DFT results

We ran r2SCAN+rVV10 on the reaction MoCl5 → MoCl4* + Cl* (opening one of the surface's Si-N bonds) on amorphous Si₃N₄ functionalized with fluorine at 4.3 atoms/nm² and NH at 4.3 groups/nm² (1.16 nm² cell) (remark: one patch of a glass that a learned potential made; the slab has a lower form) and found that its Mo–N separation at the saddle point for the bond that forms is 2.00 Å, its Cl–Si separation at the saddle point for the bond that forms is 2.21 Å, its Mo–Cl separation at the saddle point for the bond that breaks is 2.78 Å, its N–Si separation at the saddle point for the bond that breaks is 2.41 Å and its lower limit on the imaginary-mode wavenumber at the TS is 153 cm⁻¹.